## Pb7HgTe8 [Pmmm], Sb-for-Te substitution (SbTe) (site 1 of 5), site fraction 1/16
r2SCAN+rVV10 results
calculated energy of the lowest unoccupied state relative to the highest occupied state: 0.000 eV

## SrLa2, (110) film, about 8 Å thick, with Eu for the outermost Sr
GGA-PBEsol results
spin polarization near E_F: 13.68 %
largest local magnetic moment (spin contribution): 7.149 μB

## GaBiV2O8 [P-1]
r²SCAN results
remark: doubtful
conduction-band effective mass: 2.30 m_0

## Cs3TaO4 [I-42m], (100) surface, film thickness 9.2 Å
HSE12s results
calculated minimum vertical band gap: 3.694 eV

## SnPtS2Te2 [Pm], Se-for-Te substitution (SeTe) (next to 1 Pt and 2 Sn), doped with 25% selenium
HSE12 results
calculated max. energy gap near E_F: 1.119 eV
calculated energy of the lowest unoccupied state relative to the highest occupied state: 1.119 eV

## Co2PtNi [P4/mmm], neutral Co-on-Ni antisite, 32-atom cell
PBEsol+DMFT results
largest persistent d-electron local moment in the paramagnet: 1.177 μB
largest instantaneous d-shell magnetic moment: 1.744 μB

## Pb3Ga3Ge2SbO14 [P321], neutral vacancy on the Ga sublattice (VGa), 46-atom simulation cell
r²SCAN results
net μ_spin per cell: 1 μB
largest local magnetic moment (spin contribution): 0.207 μB

## In2Al [C2/c], (001) surface, film thickness 6.7 Å
r2SCAN+D3(BJ)-ATM+SOC results
work function: 4.1 eV

## Y2VAsO8 [I-4m2], (100) surface, 10.6 Å film
HSE results
calculated band gap: 4.9 eV

## Ga4BP5 [R3m]
PET-OMat-S (machine-learned potential) results
elastic tensor component C44: 48.60 GPa
Voigt-Reuss-Hill Poisson ratio ν_VRH: 0.238
empirical Vickers hardness estimate: 8.095 GPa
speed of sound (longitudinal, polycrystalline): 6.329 km/s
shear sound speed (polycrystalline): 3.711 km/s
θ_D from elastic constants: 459.3 K

## Ba5RhAu2 [Pbam], (100) surface, film thickness 9.0 Å
HISS results
work function: 2.4 eV

## AgBi3S5 [C2/m], Cd substituting for Bi (site 1 of 3), 1 in 18
HSE results
remark: doubtful: it includes the strain energy of another functional's geometry
substitutional energy: 0.2 eV

## Ca3RuO6 [R-3], S-for-O substitution (SO) (site 2 of 2), site fraction 1/24
r²SCAN results
net μ_spin per cell: 8 μB
largest local magnetic moment (spin contribution): 1.446 μB

## BaZrN2 [I-42d]
vdW-DF-C09 results
remark: doubtful: it includes the strain energy of another functional's geometry
heat of formation: -1.7 eV atom⁻¹

## gamma-GaSe [R3m], Ta-for-Se substitution (TaSe) (site 1 of 2), doped with 25% tantalum
SOGGA11 results
calculated energy of the lowest unoccupied state relative to the highest occupied state: 0.000 eV

## WAg [Cmme], (010) surface, film thickness 8.9 Å
r²SCAN results
mean nearest-neighbour distance: 2.712 Å
film thickness measured between the outermost atomic centers: 7.072 Å
minimum distance between any two atoms: 2.529 Å

## Rh8Al [I4/mmm], (110) surface, film thickness 22.7 Å
GGA-PBEsol results
calculated band gap: 0.0 eV

## γ-InSe [R3m], sheet, 2L
rVV10 results
hole conductivity effective mass (directional harmonic mean): 1.704 m_0

## Ti4FeRh [P4/mmm], (101) surface, film thickness 8.6 Å
r2SCAN+rVV10 results
density of states within about 0.2 eV of the Fermi energy: 0.787 states/eV per atom

## CsAuTe2Se [C2/c], (110) surface, film thickness 11.6 Å
GGA-PBEsol results
surface energy σ: 0.2 J/m²

## Cs3Rb2I5, (100) film, roughly 8 Å in thickness, corresponding to a {211} face of the cubic parent
HSE results
conduction band minimum below the vacuum level: 1.7 eV

## B8 AlP, Se-for-Al substitution (SeAl), site fraction 1/18
HSE12s results
density of states within about 0.4 eV of the Fermi energy: 0.072 states/eV per atom

## WMoC2 [Imm2], Se-for-C substitution (SeC) (next to 4 Mo and 2 W), site fraction 1/16
SOGGA results
density of states within about 0.4 eV of the Fermi energy: 0.188 states/eV per atom

## TiCoGe [Pnma]
GGA-PBEsol results
heat of formation: -0.7 eV atom⁻¹